mBEEF predicts that Ni_Al^0 in UNi4Al (#216) (vs. pure elements, 24 atoms/cell) (remark: doubtful: it includes the strain energy of another functional's geometry) has a defect formation energy of 0.25 eV.
HSE06 hybrid DFT predicts that a neutral N vacancy (site 4 of 5) in HfZr3NbN5 (R3m) (30-atom cell, from the pure elements) (remark: doubtful: it includes the strain energy of another functional's geometry) has a defect formation energy of 3.19 eV.
HSE06 hybrid DFT predicts that Li_i^0 in ScIn7N8 (#12) (vs. pure elements, 32 atoms/cell) (remark: doubtful: it includes the strain energy of another functional's geometry) has a defect formation energy of 2.66 eV.
r2SCAN meta-GGA predicts that V_Hf^0 (site 1 of 3) in Hf5CuZn4 (#123) (vs. pure elements, 40 atoms/cell) has a defect formation energy of 1.98 eV.
SCAN+rVV10 predicts that Xe_i^0 in Sr4AuZn3 (#25) (vs. pure elements, 32 atoms/cell) (remark: doubtful: it includes the strain energy of another functional's geometry) has a defect formation energy of 2.79 eV.
HSE06 hybrid DFT gives Se_Te^0 in SrAl2Se2Te2 (#66) (vs. pure elements, 28 atoms/cell) (remark: doubtful: it includes the strain energy of another functional's geometry) a defect formation energy of -0.75 eV.
rev-vdW-DF2 predicts that V_Mg^0 (site 1 of 2) in Mg2Sn3ZnO6 (#6) (vs. pure elements, 24 atoms/cell) (remark: doubtful) has a defect formation energy of 6.01 eV.
PET-OMat-S (machine-learned potential) gives a neutral Sb vacancy in CoNi2Sb (P4/mmm) (32-atom cell, from the pure elements) a defect formation energy of 2.75 eV.
r2SCAN+D3(BJ)-ATM predicts that V_O^0 (site 5 of 5) in Sc2HfSiO7 (#8) (vs. pure elements, 44 atoms/cell) has a defect formation energy of 6.82 eV.
r2SCAN+D3(BJ)-ATM+SOC gives V_C^0 (next to 6 Ti) in Ti2W2C3 (#160) (vs. pure elements, 28 atoms/cell) a defect formation energy of 1.84 eV.
DFT (PBEsol) gives a neutral O interstitial in Hg2Zn4SeTe5 (P3m1) (36-atom cell, from the pure elements) a defect formation energy of -0.44 eV.
r2SCAN meta-GGA gives v_O^0 (next to 5 Mg and 1 V) in CaMg6VO8 (#123) (vs. pure elements, 32 atoms/cell) a defect formation energy of 6.78 eV.
DFT (PBEsol) gives C_i^0 in NiAuSn4 (#123) (vs. pure elements, 24 atoms/cell) a defect formation energy of 3.29 eV.
r2SCAN meta-GGA gives a neutral Zn vacancy in a sheet of PbZnTe2 (36-atom cell, from the pure elements) a defect formation energy of 1.92 eV.
r2SCAN+D4 predicts that V_Ga^0 (site 3 of 4) in Ga4BAs5 (#160) (vs. pure elements, 70 atoms/cell) (remark: doubtful: it includes the strain energy of another functional's geometry) has a defect formation energy of 3.41 eV.
SevenNet-l3i5+D3(BJ) (machine-learned potential) gives Br_i^0 in Na2CdSnBr6 (#146) (vs. pure elements, 30 atoms/cell) a defect formation energy of -0.16 eV.
r2SCAN meta-GGA predicts that V_Sn^0 (next to 2 Se and 4 Te) in Sn2Ge5Se3Te4 (#1) (vs. pure elements, 28 atoms/cell) has a defect formation energy of 0.77 eV.
PET-OMat-S (machine-learned potential) predicts that Sc_Mg^0 in Mg2Sc3Ni3 (#193) (vs. pure elements, 32 atoms/cell) has a defect formation energy of -0.22 eV.
r2SCAN+SOC gives V_Cu^0 (site 4 of 5) in ScZrCu10 (#47) (vs. pure elements, 24 atoms/cell) (remark: doubtful: it includes the strain energy of another functional's geometry) a defect formation energy of 1.25 eV.
r2SCAN meta-GGA predicts that Ga_i^0 in Y3TiGa12 (#123) (vs. pure elements, 32 atoms/cell) has a defect formation energy of 0.46 eV.
r2SCAN meta-GGA predicts that Ni_Ag^0 in NiAgAl2 (#123) (vs. pure elements, 32 atoms/cell) (remark: doubtful) has a defect formation energy of -0.60 eV.
DFT-LDA predicts that S_Sn^0 in 2H-SnS2 (27-atom simulation cell, S-rich chemical potentials) has a defect formation energy of 0.60 eV.
r2SCAN+SOC gives Ru_Al^0 in TiNb2Ru4Al (#166) (vs. pure elements, 32 atoms/cell) a defect formation energy of 2.72 eV.
DFT (PBEsol) predicts that a neutral Pt vacancy (site 1 of 4) in Pt2Cu3 (Pm) (30-atom cell, Cu-rich) has a defect formation energy of 1.40 eV.
N12 gives V_Ag^0 (next to 8 Ag and 4 Al) in Ag3Al (#15) (32-atom simulation cell, Ag-rich chemical potentials) (remark: doubtful: it includes the strain energy of another functional's geometry) a defect formation energy of 1.07 eV.
PBEsol+D3 gives V_Sr^0 (site 2 of 3) in Sr6Sn2O (#14) (vs. pure elements, 36 atoms/cell) (remark: doubtful: it includes the strain energy of another functional's geometry) a defect formation energy of 1.43 eV.
r2SCAN meta-GGA predicts that a neutral Zr interstitial in Hf2ZrRh (P4/mmm) (32-atom cell, from the pure elements) has a defect formation energy of 3.74 eV.
SG4 predicts that Ta_W^0 (site 2 of 6) in TaNbW14 (#65) (vs. pure elements, 32 atoms/cell) (remark: doubtful: it includes the strain energy of another functional's geometry) has a defect formation energy of -0.37 eV.
DFT (PBEsol) gives Ge_Ga^0 in Ca5GaGe2 (#140) (vs. pure elements, 32 atoms/cell) a defect formation energy of -0.81 eV.
TM gives V_Sb^0 (site 3 of 5) in Ga4Al6P5Sb5 (#1) (vs. pure elements, 40 atoms/cell) (remark: doubtful: it includes the strain energy of another functional's geometry) a defect formation energy of 3.12 eV.
r2SCAN meta-GGA predicts that V_Sc^0 in Y2ScGa2 (#127) (vs. pure elements, 30 atoms/cell) has a defect formation energy of 2.25 eV.
r2SCAN meta-GGA predicts that Se_S^0 (site 1 of 3) in Mg2Zn2S3Se (#6) (vs. pure elements, 32 atoms/cell) has a defect formation energy of 0.29 eV.